Simulation summary

MoOCl$_4$ adsorbed on Mo(110) with an Zn precoverage of 14.3 nm⁻², in-plane cell area 1.12 nm² by RPBE//rev-vdW-DF2 (remark: the same calculation in rev-vdW-DF2 missed its lab check on clean surfaces; an adsorbed state may be short-lived; it may split as it lands; it binds differently on the clean surface) -> change in adsorption energy relative to the clean surface (positive = weaker binding) 2.88 eV
RuCl2(CO) adsorbed on Ru(0001) precovered with 4.9 I per nm², 1.02 nm² cell by rev-vdW-DF2 (remark: this method missed its lab check on clean surfaces; an adsorbed state may be short-lived) -> change in adsorption energy relative to the clean surface (positive = weaker binding) 0.71 eV